formula  case  method  remark  result
a free-standing (010) film of 4 cation layers cut from polar orthorhombic (Pca21) Hf0.5Zr0.5O2  polar axis c, Hf and Zr in alternate planes, bare  r²SCAN+rVV10  not checked against measurements  average bond length of 2-fold coordinated surface O 1.98 Å; mean Bader charge qB of μ_2-O at the surface -1.23 e; average bond length of 4-fold coordinated surface O 2.22 Å; mean Bader charge qB of μ_4-O at the surface -1.37 e
a free-standing (-111) film of 2 cation layers cut from monoclinic (P21/c) ZrO2  in-plane lattice relaxed, with areas as cut, bare  r²SCAN+rVV10  not checked against measurements  average bond length of 2-fold coordinated surface O 1.97 Å; mean Bader charge qB of μ_2-O at the surface -1.21 e; average bond length of 3-fold coordinated surface O 2.13 Å; mean Bader charge qB of μ_3-O at the surface -1.33 e; average bond length of 4-fold coordinated surface O 2.18 Å; mean Bader charge qB of μ_4-O at the surface -1.36 e